Simulation summary

r2SCAN predicts that Ir Σ5 (001) twist GB (fcc) with Al (solute on the Ir site 1.2 Å away from the interface plane, boundary area of 0.74 nm² per solute atom) (remark: this method missed its lab check) has a segregation energy relative to a substitutional site in bulk Ir (negative = favorable segregation) of -0.20 eV.